{"compound": "Mg2LaZn2", "system": "(100) film, about 9 Å thick (on the ordered crystal's own axes), with Y for the outermost La", "method": "DFT-PBEsol", "work function [eV]": 3.5}
{"compound": "VGaO2", "space_group": "R-3m", "method": "PET-MAD-S 1.6 (machine-learned potential)", "remark": "without LO-TO splitting", "highest zone-center phonon frequency [cm⁻¹]": 670}
{"compound": "Cs2Ge3Te5", "space_group": "C2/m", "system": "point defect Sr_Cs, 1 out of 6", "method": "DFT-r2SCAN", "calculated gap between filled and empty levels [eV]": 0.000}
{"compound": "A15 Fe", "space_group": "Pm-3n", "system": "(001) surface, 9.4 Å film", "method": "DFT-PBEsol", "density of states within about 0.2 eV of the Fermi level [states/eV per atom]": 1.134, "spin polarisation near the Fermi level [%]": 13.42, "largest spin moment on one atom [μB]": 2.873}
{"compound": "aluminium niobate", "space_group": "C2/c", "system": "(110) face, 8.6-Å-thick slab", "method": "DFT-r2SCAN", "surface energy [J/m²]": 1.6}
{"compound": "ZnBi2F12", "system": "two-dimensional (2D) nanosheet", "method": "DFT-HSE06", "electron affinity [eV]": 7.8}
{"compound": "ZrMnPt2", "system": "film, in (100) orientation,, t ≈ 8 Å, outermost Mn atoms replaced with Ti", "method": "DFT-HSE06", "density of states within about 0.2 eV of the Fermi level [states/eV per atom]": 0.487, "spin polarisation near the Fermi level [%]": -1.02, "largest spin moment on one atom [μB]": 4.176}
{"compound": "Hg3ZrSe2Cl6", "space_group": "P21/c", "system": "Cd substituting for Hg (site 1 of 2), 1 in 6", "method": "rVV10", "lattice constant a [Å]": 6.521, "lattice constant b [Å]": 7.481, "lattice constant c [Å]": 13.59, "mean distance from the doped site to its 2 nearest neighbours [Å]": 2.644, "change in volume per atom [%]": -0.192}
{"compound": "thallium trifluoride", "space_group": "Pnma", "method": "HSEsol", "calculated smallest direct gap [eV]": 3.140}
{"compound": "In3Ga5Se6S2", "space_group": "Pm", "system": "point defect Si_Ga (site 4 of 5), 1 out of 10", "method": "HSE06+D3(BJ)", "remark": "doubtful", "net spin moment of the cell [μB]": 0.500, "largest spin moment on one atom [μB]": 0.049}
{"compound": "Ag4Al7", "space_group": "P1", "system": "point defect N_i (q = 0), cell size N_atoms = 33", "method": "DFT-PBEsol", "density of states within about 0.4 eV of the Fermi level [states/eV per atom]": 0.310}
{"compound": "GeS2", "space_group": "Fdd2", "system": "(010) surface, 9.4 Å film", "method": "HISS", "calculated smallest direct gap [eV]": 3.224}
{"compound": "BaMg2AuAg", "space_group": "I4mm", "method": "PET-OMAD-S (machine-learned potential)", "shear modulus (Hill average) [GPa]": 15.65, "Young's modulus (Hill average) [GPa]": 41.83, "elastic constant C11 [GPa]": 56.62, "elastic constant C12 [GPa]": 33.38, "elastic constant C13 [GPa]": 34.31, "elastic constant C33 [GPa]": 66.36}
{"compound": "Hf3Zr2CN4", "space_group": "I4/mmm", "system": "point defect Bi_Zr, 1 out of 10", "method": "r2SCAN+SOC", "remark": "doubtful: it includes the strain energy of another functional's geometry", "substitution energy [eV]": 8.0}
{"compound": "AuAg2SiSe4", "space_group": "I-42m", "system": "(100) face, 5.8-Å-thick slab", "method": "BEEF-vdW", "density of states within about 0.2 eV of the Fermi level [states/eV per atom]": 0.851}
{"compound": "CuGa2AsSe2", "space_group": "Cmc21", "system": "(010) surface, 3.4 Å film", "method": "DFT-PBEsol", "calculated smallest direct gap [eV]": 1.424}
{"compound": "HgZn4S3Te2", "space_group": "Cm", "method": "DFT-HSE06", "calculated widest gap near the Fermi level [eV]": 1.682, "calculated gap between filled and empty levels [eV]": 1.682}
{"compound": "chalcopyrite CuAlS2", "space_group": "I-42d", "system": "Li substituting for Cu, 1 in 10", "method": "HISS", "calculated widest gap near the Fermi level [eV]": 3.722, "calculated gap between filled and empty levels [eV]": 3.722, "experiment": "undoped CuAlS2 (chalcopyrite, I-42d): band gap = 3.5 eV (direct)"}
{"compound": "CuAgHPS4", "space_group": "P1", "method": "DFT-HSE06", "calculated band gap [eV]": 2.8}
{"compound": "TiPt5P", "space_group": "P4/mmm", "system": "point defect Zr_Ti, 1 out of 4", "method": "DFT-r2SCAN", "density of states within about 0.4 eV of the Fermi level [states/eV per atom]": 0.536}
{"compound": "CrRh4", "space_group": "I4/m", "system": "(110) face, 8.4-Å-thick slab", "method": "BLYP", "remark": "doubtful: it includes the strain energy of another functional's geometry", "surface energy [J/m²]": 1.9}
{"compound": "L12 Ni3Sn", "system": "point defect Ir_Ni, 8.33% Ir substitution", "method": "DFT-r2SCAN", "density of states within about 0.4 eV of the Fermi level [states/eV per atom]": 0.831}
{"compound": "Sc2InGaO6", "space_group": "R3", "method": "DFT-PBEsol", "calculated widest gap near the Fermi level [eV]": 3.230, "calculated gap between filled and empty levels [eV]": 3.230}
{"compound": "YFeRuAsP", "space_group": "C2", "method": "DFT-PBEsol", "volume [Å³ per atom]": 15}